First-principles data

amorphous InGaZnO<sub>4</sub>, O atom (bonded to 3 In and 1 Zn; 2.94 Å from the defect) at interstitial H (charge +1; as a hydroxyl; nearest metals Ga at 2.3 Å, Zn at 2.5 Å, Zn at 2.5 Å, In at 2.6 Å and Zn at 2.7 Å) by HSE06 on r²SCAN geometries (remark: such values missed their lab check; a learned potential made the glass) -> quadrupole coupling C_Q of ¹⁷O 3.57 MHz